Simulation summary

r²SCAN+U gives the AgFe(SO4)2 (001) surface in C2/m (top layer a half-occupied layer of Ag, then O, from the bulk band edges) an electron affinity χ of 4.53 eV.
HSE06 predicts that the (110) surface of In2GeTe in I-42d (ending in In over GeTe, from the bulk band edges) has an electron affinity χ of 4.41 eV.
HSE06 predicts that the (101) surface of Ba3Lu2O6 in I4/mmm (ending in LuO over O, from the bulk band edges) has an electron affinity χ of 0.93 eV.
HSE06 predicts that the C18H20CuN4O6 (010) surface in P-1 (top layer H, then O (out of COH), N, H, C, CH (out of COH), CH, C and C, from the bulk band edges) has an electron affinity χ of 2.20 eV.